Calculated properties

| Formula | System | Theory | Remark | Average Born effective charge of Ta along the a axis [e] | Average Born dynamical charge of Ta along b [e] | Average c-axis Born charge of tantalum [e] | Average Born effective charge of Zr along the a axis [e] | Average Born dynamical charge of Zr along b [e] | Average c-axis Born charge of zirconium [e] |
|---|---|---|---|---|---|---|---|---|---|
| perovskite BaZrO$_{3}$ with 1 Mg and 2 Ta both substituting for Zr per 8 formula units | minimum-energy configuration among those sampled, fully optimized, P4/mmm symmetry, a ≤ b ≤ c in pseudocubic notation | PBEsol on r2SCAN+rVV10 geometries | not checked against measurements; its symmetry isn't settled | 7.18 | 6.57 | 6.57 | 6.04 | 6.21 | 6.21 |